With r2SCAN ΔSCF on r2SCAN+rVV10 geometries, we obtain for a surface Hf atom (bonded to 6 O, and to F of the adsorbate; 1.3 Å below the adsorbate-free surface's top heavy atom; one of 4 alike) beside the adsorbed product of the step WF6 → WF5* + F* on clean m-HfO2(-111) (adsorbed at an areal density of 0.76/nm²) (remark: its lab check passed, but had no case like this; its calibration, in a metal, may not carry over; the product may have lower forms; less sure for a transition metal in a compound) a core-level Hf 4f7/2 binding energy (from the vacuum level of the adsorbate-free surface, calibrated to one measured line) of 21.75 eV.